First-principles data

triclinic Os₂AlInO₈ (space group P1̄) / DFT-HSE06 (remark: doubtful) / excess enthalpy over a mechanical mixture of P21/c OsAlO₄ and P21/c OsInO₄: -9.264 meV/atom